Fe4CoNi2 (Fmm2), +2% biaxial strain in the (001) plane by DFT (r2SCAN) → magnetic moment 2.02 μB per atom
CaInAsSe (R3m) by LAK (remark: doubtful: it includes the strain energy of another functional's geometry) → formation energy from the elements -1.10 eV atom⁻¹